Calculated properties

Compound & Space group & System & Theory & Remark & Result \\
\hline
ZrRuAs & P-62m & r2SCAN structure & HSE06 + Boltzmann transport with a constant mean free path & not checked against measurements & orbital MR (B ⊥ I, Bλ = 100 T nm, three-axis average) 1.6 %; orbital MR (B ⊥ I, Bλ = 1000 T nm, three-axis average) 33 %; longitudinal orbital MR ratio [ρ(B) − ρ(0)]/ρ(0) at Bℓ = 100 T nm, three-axis mean 0.80 %; longitudinal orbital MR ratio [ρ(B) − ρ(0)]/ρ(0) at Bℓ = 1000 T nm, three-axis mean 16 % \\
Zr-substituted perovskite SrTiO$_{3}$ (1 Zr on Ti sites per 4 formula units) & - & stress-free, space group P1, pseudocubic axes a ≤ b ≤ c & r2SCAN+rVV10 & this method missed its lab check; the cell is polar, so this may be a frozen ferroelectric's response; its symmetry isn't settled; omits the quantum motion that keeps real SrTiO3 non-polar & soft-mode frequency ω$_{s}$ in the a direction 84 1/cm; frequency of the b-polarised soft phonon 84 1/cm; soft-mode wavenumber along c 161 1/cm; soft-mode fraction of the ionic dielectric constant along a 0.50; fraction of the b-axis ionic permittivity due to the soft mode 0.41; fraction of the c-axis ionic permittivity due to the soft mode 0.19 \\
diffusion of the interstitial H in bulk Al3Sc & - & - & GGA-PBEsol & the same calculation in r2SCAN missed its lab check & migration barrier E$_{m}$ 0.20 eV \\
beta-gallium oxide & C2/m & Fe atom occupying a Ga lattice site (Fe$_{\mathrm{Ga}}$), charge +1, spin 2, on the Ga site with 6 O at a mean 2.00 Å, about C1 symmetry, nucleus: O with 3 Ga at 1.86 to 2.04 Å and 1 Fe at 2.16 Å, 2.16 Å from the atom with the most spin & HSE06 & the ground state is unsure & ¹⁷O Fermi contact term -12.3 MHz; axial component of the ¹⁷O hyperfine tensor, (A∥ − A$_{iso}$)/2 -4.05 MHz; ¹⁷O quadrupolar coupling constant C$_{Q}$ -2.36 MHz; η$_{EFG}$ 0.41; ∫(ρ↑ − ρ↓) dV over the atom's Voronoi cell 0.085 electrons; integrated s spin density inside the atomic PAW sphere 0.006 electrons \\
rhombohedral barium titanate & R3m & C atom occupying a Ba lattice site (C$_{\mathrm{Ba}}$) & HSE06 & not converged with the cell's size; the host's gap is unsure & transition level ε(2+/+) measured from the VBM 3.45 eV; transition level ε(2+/+) measured down from the CBM 0.84 eV; transition level ε(+/0) measured from the VBM 3.89 eV; transition level ε(+/0) measured down from the CBM 0.40 eV \\
CHC* → CH* + C* on Ir(211) & - & - & r2SCAN+rVV10//rev-vdW-DF2 & not checked against measurements & reaction energy with each species adsorbed separately 0.16 eV \\
gas-phase EI fragmentation pathway VOF + e⁻ → VO + F⁺ + 2e⁻ & - & - & ωB97M-V//ωB97X-D3(BJ) & not checked against measurements & thermochemical onset at 0 K 23.21 eV \\
gaseous PI & - & name: phosphorus monoiodide & ωB97M-V//ωB97X-D3(BJ) & - & phosphorus 3p content of the orbital vacated by vertical electron removal 71 %; iodine 5p content of the orbital vacated by vertical electron removal 28 %; rms radius of the orbital vacated by ionization without geometry relaxation 1.8 Å \\
In on W's site in free-standing monolayer 2H-WSe2 & - & - & HSE06 & such sites, shapes and spins missed their lab check & spin magnetic moment per supercell, charge state -2 1 μ_B; d$_{NN}$(In–Se), q = -2 2.63 Å; net atomic charge of In from Bader analysis, charge state -2 1.25 e \\
gas-phase electron–COBr$_{2}$ collision process yielding the COBr⁺ fragment ion, a neutral Br atom and 2 free electrons & - & - & B2GP-PLYP-D3(BJ)//ωB97X-D3(BJ) & not checked against measurements & thermochemical onset at 0 K 10.61 eV \\
hexagonal boron nitride & - & Rh atom occupying a B lattice site (Rh$_{\mathrm{B}}$) & HSE06 & less sure for a partly filled d or f shell; a charge may not be stable; the host's gap may be too narrow & transition level ε(2-/3-) measured from the VBM 5.25 eV; transition level ε(2-/3-) measured down from the CBM 0.26 eV \\
bilayer of H-MoSTe (Te-Mo-S from the bottom) on WSe2 sliding from AbA BcB to AbA CaC stacking & - & stacking listed bottom to top, anions in uppercase, layers strained to a common in-plane lattice constant & optB86b-vdW & not checked against measurements & lattice parameter a 3.317 Å; change in the vacuum-to-vacuum electric potential difference, top minus bottom 71.7 mV; switchable vertical polarization in 2D (half the absolute difference in areal dipole density between the two states) 0.318 pC/m \\
monoclinic HfO$_{2}$(-111) hydroxylated to 2.3 bridged and 2.3 terminal OH groups/nm² & - & O atom (in C5MoO5; bonded to C; O-C 1.15 Å) of the adsorbed product of the step Mo(CO)6 → Mo(CO)5* + CO, coverage 0.76 × 10¹⁴ cm⁻² & r2SCAN ΔSCF on r2SCAN+rVV10 geometries & its lab check passed, but had no case like this; the product may have lower forms & O 1s binding energy (referenced to the vacuum level of the adsorbate-free surface, calibrated to one measured line) 537.78 eV; binding energy offset of the oxygen 1s photoemission peak from the substrate's own peak 2.58 eV; O 1s XPS shift due to initial-state effects, measured from the substrate's own peak 1.88 eV; O 1s core-level shift from the substrate line (final-state part only) 0.70 eV \\
m-zirconia & - & vanadium atom occupying a Zr lattice site, charge +1, atom: O with 1 V at 1.73 Å and 2 Zr at 2.33 to 2.34 Å, 1.7 Å from the defect & r²SCAN & - & QTAIM atomic charge of O in the ground state -1.07 e; defect-induced change in the Bader charge on oxygen 0.23 e \\
SrSn$_{3}$ & R-3m & after r2SCAN structural relaxation & PBEsol + Boltzmann transport with a constant mean free path & the same calculation in r2SCAN missed its lab check & single-band carrier concentration at 295 K from the absolute value of the mean R$_{H}$ 1.10 ×10²² cm⁻³; μ$_{H}$(295 K) per nm of mean free path 2.16 cm2/V·s \\
α-quartz silica & P3$_{2}$21 & H-C pair (H$_{\mathrm{i}}$–C$_{\mathrm{O}}$), charge -1, atom: Si with 3 O at 1.65 to 1.66 Å and 1 C at 1.73 Å, 1.7 Å from the defect & HSE06 ΔSCF on r2SCAN geometries & such values missed their lab check; the frozen core may make Si's shifts 10 to 20% too large & Si 2p core-electron binding energy shift (ΔCEBE) relative to the pristine lattice -2.69 eV \\
amorphous In-Ga-Zn oxide (In:Ga:Zn = 5:1:6) & - & O atom (bonded to 3 In and 1 Zn; 2.61 Å from the defect) at an O vacancy (charge +2; the missing O was bonded to 2 In and 2 Zn; nearest metals Zn at 2.0 Å, Zn at 2.4 Å, In at 2.4 Å, In at 2.7 Å and Zn at 3.0 Å) & r²SCAN & such values missed their lab check; a learned potential made the glass & electric quadrupole coupling constant C_Q of the O-17 nucleus 1.75 MHz; quadrupolar asymmetry 0.80 \\
the aqueous reaction CH3C(O)OOH + GeF3(GeH3) → CH3COOH + GeF3(OGeH3) & - & undissociated molecules at 1 mol/L in pure water, no explicit solvent & LC-ωPBE-D3(BJ)/SMD//B3LYP-D4 & checked against only a few measurements & reaction Gibbs energy Δ$_{r}$G at 25 °C -336.0 kJ/mol \\
non-crystalline In–Ga–Zn oxide with [In]:[Ga]:[Zn] = 3:1:1 & - & O atom (neighbours In at 2.06 Å (which has 5 O), In at 2.11 Å (4 O), In at 2.13 Å (5 O); 3.67 Å from the defect) at an O vacancy (charge +1; the missing O was bonded to 3 In; nearest metals In at 1.9 Å, In at 2.1 Å, In at 2.7 Å, Zn at 3.2 Å and In at 3.6 Å) & r²SCAN & not checked against measurements; a learned potential made the glass; this form is never the stable one in HSE06 & ¹⁷O isotropic hfcc -21.2 MHz; ¹⁷O HFC tensor principal value of least magnitude -12.3 MHz; ¹⁷O hyperfine tensor eigenvalue of second-largest magnitude -12.4 MHz; ¹⁷O HFC tensor principal value of greatest magnitude -38.8 MHz \\
exchange reaction TaI$_{5}$(g) + Si$_{2}$H$_{6}$(g) → TaHI$_{4}$(g) + SiH$_{3}$SiH$_{2}$I(g) & - & - & transition-state theory with Eckart tunneling on ωB97M-V//ωB97X-D3(BJ) & not checked against measurements & common logarithm of the high-pressure limiting rate coefficient in cm³ molecule⁻¹ s⁻¹ at 100 °C -23.1; common logarithm of the high-pressure limiting rate coefficient in cm³ molecule⁻¹ s⁻¹ at 200 °C -21.3; common logarithm of the high-pressure limiting rate coefficient in cm³ molecule⁻¹ s⁻¹ at 300 °C -20.1; common logarithm of the high-pressure limiting rate coefficient in cm³ molecule⁻¹ s⁻¹ at 400 °C -19.3 \\
dissociative electron attachment to gas-phase GeH$_{3}$Br yielding H⁻ and GeH$_{2}$Br & - & - & ωB97M-V//ωB97X-D3(BJ) & not checked against measurements & thermochemical onset at 0 K 2.69 eV \\
gas-phase reaction TiCp2Et2 → TiCp2HEt + C2H4 & - & - & transition-state theory on CCSD(T)//PBE0-D3(BJ) & not checked against measurements & lg(k∞/s⁻¹) at T = 200 °C -1.1; lg(k∞/s⁻¹) at T = 300 °C 1.3; lg(k∞/s⁻¹) at T = 400 °C 3.0 \\
TiN/Al$_{0.67}$Sc$_{0.33}$N/TiN stack in short circuit ((0001)-oriented wurtzite film, Ti-terminated (111) electrodes) & - & 8 cation planes thick, ordered alloy with zigzag chains of the rarer cation, rock-salt TiN strained to fit the film, single domain, with 1/3 N added for each outermost cation at its top interface, polarized toward the top interface & RPBE on r2SCAN+rVV10 geometries & not checked against measurements; the electrode is strained by up to 5.6%; includes any change in the interface's reconstruction & uncorrected N incorporation energy at the stoichiometric interface, referenced to N$_{2}$ at 0 K -1.67 eV per N added \\
wurtzite GaN alloyed with In at 16.7% of the cation sites & - & (0001) film, +2% epitaxial strain, one Ga$_{40}$In$_{8}$N$_{48}$ SQS supercell & GGA-PBEsol & not checked against measurements & static relative permittivity ε$_{r}$ normal to c at constant strain 11.53; ε$_{33}$^S (static) 12.36 \\